DFT results

| Crystal | System | Theory | Remark | Result |
|---|---|---|---|---|
| Ru(10-15) (stepped surface) with Zn on one top-plane Ru site | - | BEEF-vdW on rescaled rev-vdW-DF2 geometries | the same calculation in rev-vdW-DF2 missed its lab check on pure metals | substitution energy (Zn taken from solid Zn, Ru returned to solid Ru) -1.16 eV; segregation energy (from the like site 3.9 Å deep, negative if this site is favored) -1.53 eV |
| single Cl-for-Pd substitution in the uppermost atomic plane of Pd(111) | Cl moves off-site on relaxation | BEEF-vdW on rescaled rev-vdW-DF2 geometries | the same calculation in rev-vdW-DF2 missed its lab check on pure metals | substitution energy (Cl taken from gaseous HCl minus ½ H2, Pd returned to solid Pd) -0.07 eV; segregation energy (from the like site 4.5 Å deep, negative if this site is favored) -2.11 eV |